When In5Ga3Se5S3 [P3m1] is calculated with HSE06+D3(BJ), the calculated largest gap near E_F is 1.366 eV and the calculated ε(lowest unoccupied) − ε(highest occupied) is 1.366 eV.